First-principles data

Compound & Space group & Functional & Wavelength (dip in reflectance) [nm] & Reflectance (dip in reflectance) [%] \\
\hline
AlNiSn & F-43m, cubic & r2SCAN & 660 & 27 \\